Computed values

| Compound | Symmetry | System | Method | Remark | Result |
|---|---|---|---|---|---|
| FeCo3Si2 | C2/m | - | r²SCAN | doubtful | magnetic moment 1.17 Bohr magnetons per atom |
| Cs2Se | - | (010)-oriented film, ~10 Å thick, outermost Cs replaced by K | GGA-PBEsol | - | mean nearest-neighbour (NN) spacing 3.329 Å; distance between the outermost atomic planes 6.818 Å; nearest-neighbor distance between a substituted site and the rest of the film 3.257 Å |
| Mg3Sc12Zr | P4/mmm | point defect Hf_Sc (site 2 of 5), 1 of 24 replaced | r2SCAN+SOC | - | DOS near EF (about ±0.4 eV) 1.442 states/eV per atom |
| V6CrMo3Al2 | I4mm | - | r²SCAN | - | DOS near EF (about ±0.4 eV) 0.811 states/eV per atom; ΔH_mix relative to V3Cr2Al (P4/mmm) and V3Mo2Al (P4/mmm) 14.09 meV per atom |
| MnFe2Co2 | P3m1 | Cr substituting for Mn (next to 6 Co and 6 Mn), 16.7% Cr | GGA-PBEsol | doubtful | DOS near EF (about ±0.4 eV) 1.381 states/eV per atom; spin polarisation near the Fermi level 2.77 %; total magnetic moment per cell 8.765 μ_B; maximum local spin moment 1.341 μ_B |
| Sc2Pd2Sn | P4/mbm | - | GGA-PBEsol | - | V/N 18.5 Å3/atom |
| (110)-oriented CrRh4 surface | I4/m | slab thickness = 12.6 Å | BLYP | doubtful: it includes the strain energy of another functional's geometry | surface energy per unit area 1.89 J m⁻² |
| (010)-oriented InGa4PAs4 surface | Imm2 | slab thickness = 8.1 Å | GGA-PBEsol | - | surface energy per unit area 0.66 J m⁻² |
| Sr2CuO3 | Immm | point defect C_O (next to 2 Cu), 6.67% C doping | r²SCAN | - | DOS near EF (about ±0.4 eV) 0.222 states/eV per atom |
| HgZnTe2 | P1 | - | PBE0-1/3 | - | computed maximum gap around the Fermi energy 1.929 eV; computed energy gap between occupied and unoccupied states 1.929 eV |
| LiDySe2 | R-3m | - | SevenNet-l3i5 (machine-learned potential) | - | V/N 23.4 Å3/atom |
| RuAgO4 | P-1 | - | r²SCAN | - | V/N 12.4 Å3/atom |
| CsH2N | P1 | point defect V_Cs[0], 52 atoms/cell | HSE | - | computed maximum gap around the Fermi energy 2.859 eV; computed energy gap between occupied and unoccupied states 0.020 eV; total magnetic moment per cell 1 μ_B |
| Se | P212121 | point defect V_Se[0] (site 1 of 4), 32-atom supercell, referenced to the pure elements | r2SCAN-L | doubtful: it includes the strain energy of another functional's geometry | E_f 0.06 eV |
| PtPd3Bi8 | R-3 | point defect Cd_Bi (next to 1 Bi and 3 Pd), 1 of 16 replaced | r²SCAN | - | lattice constant a 9.550 Å; unit cell dimension c 11.73 Å; doped-site bond distance d_avg, averaged over the 4 nearest neighbours 2.851 Å; change in average atomic volume -0.605 % |
| InGa2AlSb4 | P-4m2 | Zn substituting for In, 1 in 4 | HSE | - | computed maximum gap around the Fermi energy 0.788 eV; computed energy gap between occupied and unoccupied states 0.000 eV |